First-principles data

MoSe<sub>2</sub> with 10^20.7 niobium dopant atoms per cubic centimetre, synthesized at 1100 °C with the anion share set to 0.6 was studied in VASP (PBEsol with hybrid band edges), where its log10 of the hole concentration in cm⁻³ equals 20.70, its acceptor transition level relative to the VBM equals 0.147 eV, its log₁₀ of the solute saturation concentration in cm⁻³ equals 20.77 and its supersaturation (μ − μ<sub>sat</sub>) equals -0.0432 eV.

Within HSE06 defect energies in mass action, 4H-SiC:Al ([Al] = 10^20.7 cm⁻³, growth temperature 2200 °C, anion share 1) is found to have a log10 of the hole concentration in cm⁻³ of 20.36 and a supersaturation (μ − μ<sub>sat</sub>) of 0.460 eV.